When A15 V3Ir (321) is calculated with r2SCAN, the specific surface energy is 3.4 J m⁻².
We ran r2SCAN on δ-Ce11O20 (1-20) and found that its specific surface energy is 0.8 J m⁻².